Calculated properties

Y6MnS8 [Fm-3m] by r²SCAN → stiffness coefficient c11 208 GPa, stiffness coefficient c12 27.0 GPa, stiffness coefficient c44 35.1 GPa
Pd2As2O7 [C2/c] by r²SCAN → nearest-neighbour As–O distance 1.66 angstrom, nearest-neighbour Pd–O distance 2.00 angstrom
K4CuAgAs2 [C2/m] by r2SCAN+rVV10 shifted to the HSE06 gap → refractive index extrapolated to infinite wavelength 2.52, electronic dielectric constant 6.37, optical constant n at 589 nm 3.07, long-wavelength refractive-index anisotropy 0.423, birefringence Δn at 589 nm 0.842, photon energy at which the direct absorption coefficient reaches 1 μm⁻¹ 2.23 eV
La3BiPN [P21/m] by r2SCAN+rVV10 → imaginary dielectric function ε2 (interband only) at 3 eV 9.1, imaginary dielectric function ε2 (interband only) at 5 eV 7.0
La5Ag4Al [P4/mmm] by r²SCAN → stiffness coefficient c11 71.7 GPa, stiffness coefficient c12 41.3 GPa, stiffness coefficient c13 46.6 GPa, stiffness coefficient c33 72.5 GPa, stiffness coefficient c44 25.2 GPa, stiffness coefficient c66 29.1 GPa
PtAuIn [Pmc21] by r²SCAN → In 5p orbital occupancy per atom 2.0, DOS-weighted average of E − EF over occupied In 5p states -3.90 eV
AgHgBr2Cl [P21/m] by r2SCAN+rVV10 → nearest-neighbour Hg–Cl distance 2.37 angstrom, nearest-neighbour Hg–Br distance 2.47 angstrom, nearest-neighbour Ag–Br distance 2.70 angstrom
BaCa4Au2 [P21/m] by r²SCAN → average QTAIM charge of Ba 0.96 e, average QTAIM charge of Ca 1.07 e, average QTAIM charge of Au -2.62 e